Computed values

compound  symmetry  case  theory  remark  result
Ba5SnTe6  C2/m  Dy on Sn's site  r²SCAN+rVV10 with HSE06 band edges  4f levels left out  (0/+) donor level above the valence band 2.29 eV; donor ionization energy (0/+) 0.01 eV
MgSO4·H2O  C2/c  interstitial H, in the growth that favours it most  r²SCAN with HSE06 band edges  -  E_form at the VBM (q = +1) -1.73 eV; E_form at the VBM (q = 0) 2.77 eV; E_form at the VBM (q = -1) 6.25 eV
Ba3MnSb2O9 (110) surface  C2/c  top layer a half-occupied layer of Ba2Mn2, then O  r²SCAN+U  -  local magnetic moment of the topmost Mn atoms 3.79 μ_B
BaPbSi2O6 (110) surface  Cmcm  top layer Pb, then 2 O  r²SCAN  -  Pb surface-atom displacement along the outward normal, referenced to the slab center -0.47 angstrom
Gd3Sc5O12  Ia-3d  Gd vacancy migration, ion charge: 3, path: the easiest  HSE06 on a learned potential's paths  -  migration energy barrier 2.63 eV
CaCu5-type YCu5  P6/mmm  (10-10) surface, ending in Cu over 2 Cu and, on the other side, ending in YCu over Cu  r²SCAN  -  γ_avg 1.49 J/m²; directionally averaged mean tensile surface stress f 1.2 N/m
baddeleyite-type hafnium oxide  -  pair made of C on the O site and H at an interstitial site  HSE06  C_O–H_i(+7) may not be converged  metastable (6+/7+) transition level above the valence band 2.16 eV; metastable (6+/7+) transition level below the conduction band 3.53 eV
gamma-Sr2GeSe4  -  Al on the Ge site  r²SCAN+rVV10 with HSE06 band edges  -  no-phonon line energy for electron trapping by the defect in charge state 0 2.02 eV; relaxation energy for electron capture in charge state 0 0.74 eV; mean phonon energy ħω for electron capture at q = 0 19 meV; lower bound on the Huang–Rhys factor S for electron capture in charge state 0 38.1; classical activation energy for non-radiative electron capture by a centre of charge 0 0.56 eV; E_em (radiative e⁻ capture, initial charge 0) 1.29 eV
LuCr4Al8 (110) surface  I4/mmm  top layer 2 Cr, then 2 Al and, on the other side, top layer 2 Al, then 2 Al and LuCr2  r²SCAN  -  γ_avg 1.77 J/m²; directionally averaged mean tensile surface stress f 1.4 N/m
Cs2PSe5 (001) surface  P-1  top layer Se, then Cs  r²SCAN+rVV10  -  azimuthally averaged tensile surface stress 0.0 N/m
Ta3Sn  Pm-3n  (100) surface, ending in half a plane of Ta over Ta2Sn  r²SCAN  -  work function 4.03 eV
ErMoB4 (010) surface  Pbam  top layer B, then B and Er  r²SCAN  -  work function 4.45 eV
TbErAg2Se4  Cmm2  Ag vacancy defect, in the growth that favours it most  r²SCAN with HSE06 band edges  -  formation energy for E_F in the middle of the band gap -0.20 eV
Sr8Cu3In4N5  Immm  (001) surface, ending in half a plane of Sr over In  r²SCAN  -  work function 2.36 eV
BiTeSe (10-1) surface  C2/m  top layer Te, then Bi  r²SCAN+rVV10  -  theoretical surface band gap 0.27 eV
Zn3BeSe4  I-42m  Zn on the Se site  r²SCAN with HSE06 band edges  -  zero-phonon line energy E_ZPL for capture of a hole by the defect with charge 0 1.57 eV; d_FC (hole capture, initial charge state 0) 0.79 eV; average phonon energy for hole capture in charge state 0 21 meV; classical barrier height E_b for nonradiative h⁺ capture at q = 0 0.20 eV; photoluminescence peak energy for radiative recombination of a valence-band hole with the defect in charge state 0 0.79 eV; photoluminescence linewidth at 300 K for recombination of a valence-band hole with the defect in charge state 0 0.49 eV
Y3ScO6  Ia-3  Zr on the Y site  HSE06  -  (0/+) donor level above the valence band 5.00 eV; donor ionization energy (0/+) 0.37 eV; acceptor ionization energy (-/0) 5.07 eV; (-/0) acceptor level below the conduction band 0.30 eV
cupromolybdite (Cu3Mo2O9)  -  (101) face, top layer 2 O (out of 3 O), then Cu, 2 O (out of 3 O), Mo (out of MoO), O (out of MoO), O (out of 3 O), Mo, O (out of 3 O) and O  r²SCAN  -  position of filled surface states above the valence band edge 0.49 eV; energy of the lowest unoccupied surface state below the CBM 0.24 eV; azimuthally averaged tensile surface stress 0.3 N/m
C15 SrIr2 (311) surface  -  top layer a half-occupied layer of Ir, then Sr  r²SCAN  -  Ir surface-atom displacement along the outward normal, referenced to the slab center -0.45 angstrom
Mg2SeS  R-3m  -  r²SCAN  -  volume 19.0 A^3/atom
Ba2O  P4/nmm  (100) surface, ending in half a plane of Ba2O over Ba2O  r²SCAN+rVV10  -  work function 2.20 eV
Zn3BeS4  I-42m  interstitial H  DD-RSH-CAM  -  (-/+) transition level above the valence band 2.60 eV; (-/+) transition level below the conduction band 2.08 eV
CaMgB14 (010) surface  Imma  top layer a half-occupied layer of CaMg, then B  r²SCAN  -  Ca surface-atom displacement along the outward normal, referenced to the slab center -0.12 angstrom; Mg surface-atom displacement along the outward normal, referenced to the slab center 0.27 angstrom
TaPd9In2  P4/mmm  neutral Ta vacancy defect, Ta-rich  r²SCAN  -  E_f (unrelaxed) 3.85 eV; variation of the total magnetic moment 0.0 μ_B
NaEuAsS4 (110) surface  Ama2  top layer S, then S and S, from the bulk band edges  r²SCAN  -  ionization potential (IP) 4.56 eV
BiZn2VO6  P-1  neutral Bi vacancy, Bi-rich  r²SCAN  -  E_f (unrelaxed) 8.35 eV; variation of the total magnetic moment 1 μ_B
RbAuUSe3  Cmcm  (130) surface, ending in Au over Rb  r²SCAN+rVV10  -  local magnetic moment of the topmost U atoms 2.01 μ_B
BaYAgSe3  P21/m  (001) surface, ending in Se over YSe  r²SCAN+rVV10  -  Se surface-atom displacement along the outward normal, referenced to the slab center 0.05 angstrom
TiSbTe4  C2/m  -  r²SCAN+rVV10  -  energy cost of exfoliation per unit area (ΔE_exf) 20.1 meV/Å^2; exfoliation energy E_exf 96 meV/atom; single-layer electronic density of states at the Fermi energy 0.31 per eV per atom; monolayer WF 5.26 eV; layer height h from lowest to highest nucleus 3.47 angstrom
Ti2Se2S  R-3m  -  r²SCAN+rVV10  -  layer strain upon isolation from the bulk 0.0 %; stacking period per layer in the parent crystal 8.88 angstrom; distance of closest approach between atoms of different layers 3.66 angstrom
ZnP2S6  C2/c  Cl on S's site, site 8f at 0.11 0.09 0.59  r²SCAN with HSE06 band edges  -  PL band width W(300 K) for electron capture by the 0 state 0.54 eV
Ge4Se9  Pca2_1  Se vacancy defect, site 4a at 0.15 0.3 0.09  HSE06  further charges may be stable  acceptor ionization energy (-/0) 1.96 eV; (-/0) acceptor level below the conduction band 0.39 eV; (2-/-) double acceptor level above the valence band 1.98 eV; (2-/-) double acceptor level below the conduction band 0.37 eV